Simulation summary

Calculations on an In atom (bonded to 4 O and 1 H; to 5 O without the defect; 2.11 Å from the defect) at interstitial H (charge -1; as H on metal; nearest metals Zn at 1.8 Å, In at 2.0 Å, In at 2.1 Å, Zn at 2.9 Å and Zn at 2.9 Å) in amorphous In-Zn oxide (In:Zn = 1:2) with r2SCAN (remark: such values missed their lab check, which had only other elements; a learned potential made the glass; usually not the lowest form at this charge; includes a lasting rearrangement of the glass) yield an indium-115 quadrupolar coupling C_Q of -262 MHz and a η (EFG) of 0.83.

Calculations on a free-standing wire, 0.48 nm across and running along [110], of cubic osmium monosilicide (Pm3̄m) (6-atom Os₃Si₃ repeat unit) with PBEsol on rescaled r²SCAN geometries (remark: not checked against measurements; partly reconstructed from the ideal cut) yield an energy per atom relative to the bulk crystal at 0 K of 1.915 eV atom⁻¹ and a surface excess energy based on nominal area at 0 K of 2.92 J/m2.